Simulation summary

La5Ir2Zn5 in C2/m
functional: DFT-r2SCAN
mean atomic volume: 24.9 Å^3/atom